Computed values

| crystal | space group | system | functional | remark | electronic DOS in a window of about ±0.4 eV centered on the Fermi energy [states/eV per atom] |
|---|---|---|---|---|---|
| Mg14SiSb | P-6m2 | Li substituting for Mg (next to 10 Mg and 2 Sb), 7.14% Li | GGA-PBEsol | doubtful: the average over energy may be far from the value at the Fermi level itself, and can even change the other way | 0.375 |